{"compound": "Pd6TiZr", "space_group": "P6_3/mmc", "method": "optB88-vdW", "remark": "doubtful: it includes the strain energy of another functional's geometry", "formation energy [eV/atom]": -0.7}
{"compound": "La6CO5", "space_group": "C2/m", "system": "neutral O vacancy (site 1 of 3), 36-atom cell, from the pure elements", "method": "DFT-PBEsol", "formation enthalpy [eV]": 6.5}
{"compound": "PtBa6S5", "space_group": "C2/m", "method": "DFT (r2SCAN)", "remark": "doubtful", "electron effective mass m* [m_0]": 1.30}
{"compound": "Pd4BaB", "space_group": "Pnma", "method": "DFT (r2SCAN)", "a-axis length [Å]": 6.141, "b-axis lattice constant [Å]": 5.639, "lattice constant c [Å]": 12.07}